Simulation summary

suzukiite (VBaSi$_{2}$O$_{7}$) / r2SCAN+U / maximum local magnetic moment 0.71 μB / saturation magnetization 0.00 T / energy of the lowest non-ferromagnetic order relative to the ferromagnetic state -2 meV per magnetic atom
Y3AgN (Pnma) / r2SCAN meta-GGA / average volume per atom 21.6 A^3/atom
TbMnO3 (Pnma) / r2SCAN+U / formation enthalpy -3.06 eV per atom
Ga$_{7}$Ag$_{16}$YB$_{8}$S$_{32}$ (I-4) / r2SCANh / net magnetization 0.00 μB/atom
RhLaI (P-3m1) / r2SCAN+rVV10 / exfoliation energy 14.06 meV Å⁻²
CuErBaS$_{3}$ (Cmcm) / HSE06 hybrid DFT / ΔE for the lowest-energy site swap of two unlike atoms 2.89 eV
lead diselenide (P-3m1) / vdW-DF3-opt2 / formation enthalpy -0.13 eV per atom
Al$_{4}$Ni$_{15}$V (P4/m) / r2SCAN meta-GGA / formation enthalpy -0.40 eV per atom
Hf$_{23}$PtN$_{12}$ (Pmm2), non-spin-polarized / r2SCAN meta-GGA / density ρ 13.43 g/cm³ / cohesive energy per atom 7.09 eV per atom / density of states at the Fermi level 0.286 per eV per atom
A15 AuZr$_{3}$ (Pm-3n), (321) surface plane / r2SCAN meta-GGA / work function φ 3.46 eV
Zr$_{5}$HfC$_{5}$ (C2/m) / r2SCAN meta-GGA / average volume per atom 14.2 A^3/atom
In$_{3}$Pd$_{2}$Sc$_{3}$ (P-62m), $\mathrm{V_{Sc}}$ (q = 0) defect / r2SCAN meta-GGA / change in net magnetic moment per vacancy 0.00 μB
olivine-type magnesium thioaluminate / r2SCAN+U, scaled to measurement / r2SCAN+U-derived photon energy of Mn(II) emission 1.76 eV
Hf$_{2}$Sc$_{2}$N$_{3}$ (C2/m) / r2SCAN meta-GGA / formation enthalpy -1.79 eV per atom
Al$_{2}$Ti$_{5}$C$_{3}$ (R-3m), dilute-limit O incorporation / r2SCAN meta-GGA / solution energy of O on the C site -5.80 eV / enthalpy of solution of O substituting for C at the solubility limit -0.28 eV / volume change per O atom substituting for C -3.1 Å^3
Ti32ON32 (P-43m), no spin / r2SCAN meta-GGA / average volume per atom 9.5 A^3/atom
CdMgTe$_{2}$ (I-42d) / r2SCAN+rVV10 / average volume per atom 34.0 A^3/atom
NaBiS2 (R-3m) / r2SCAN meta-GGA / formation enthalpy -0.88 eV per atom
BiPd$_{2}$Sr$_{2}$ (Immm) / r2SCAN meta-GGA / formation enthalpy -0.78 eV per atom
Bi8CuIn3Nb4O28 (P1) / r2SCAN meta-GGA / average volume per atom 14.2 A^3/atom
Zn$_{7}$HgAg$_{16}$Si$_{8}$Se$_{32}$ (I-4) / r2SCANh / density ρ 5.48 g/cm³ / energy above the lowest-energy combination of other phases 1 meV/atom
Ga$_{2}$GeO$_{5}$ (Pnnm) / HSE06 hybrid DFT / HSE06 conduction-band complexity factor 1 / minimum eigenvalue of the electron effective mass tensor at the HSE06 level 0.31 m_e / effective mass m* of electrons along the axis of largest mass from the HSE06 hybrid functional 0.34 m_e / min[E$_{CB2}$(k) − E$_{CB1}$(k)] for k near the CBM (HSE06) 2.75 eV / assured electron complexity factor (HSE06) 1 / assured HSE06 electron DOS effective mass 0.32 m_e
FeMnB$_{3}$ (Cmcm), (010) surface plane / r2SCAN meta-GGA (remark: on (010), next to B and Fe) / dissociative adsorption barrier of gas-phase N$_{2}$ (r2SCAN) 2.36 eV / energy of dissociatively adsorbed N$_{2}$ with adjacent fragments, using the r²SCAN functional 0.42 eV
MoIn$_{32}$Hg$_{7}$Se$_{24}$ (P1), (101) surface plane / r2SCAN+rVV10 (remark: perhaps lowered by a distortion) / γ$_{surf}$ 0.45 J/m^2
Tl$_{3}$Te$_{2}$ (P-3m1) / r2SCAN meta-GGA / net magnetization 0.00 μB/atom
Sc3S2 (R-3m) / r2SCAN meta-GGA / density ρ 3.38 g/cm³ / energy above the lowest-energy combination of other phases 9 meV/atom / cohesive energy per atom 5.27 eV per atom / density of states at the Fermi level 0.57 per eV per atom
GaSr$_{3}$Ge$_{3}$ (Imm2), (001) surface plane / r2SCAN meta-GGA (remark: on the first side of (001), with the saddle 0.65 eV below the gas) / dissociative adsorption barrier of gas-phase H$_{2}$O (r2SCAN) 0.00 eV
WTa$_{2}$Te$_{6}$ (C2/m) / r2SCAN+rVV10 / formation enthalpy -0.28 eV per atom
CuHf$_{2}$Si$_{4}$ (Cmcm), (101) surface plane / r2SCAN meta-GGA / γ$_{surf}$ 1.90 J/m^2
Pt$_{2}$YB (P6$_{2}$22) / r2SCAN meta-GGA / shear modulus G 55 GPa / modulus of elasticity 149 GPa
orthorhombic distrontium silicide (Pnma) / r2SCAN meta-GGA / shear modulus G 19 GPa / modulus of elasticity 47 GPa
Ir$_{16}$Hf$_{15}$MgLa$_{8}$ (P-4m2) / r2SCAN meta-GGA / formation enthalpy -0.88 eV per atom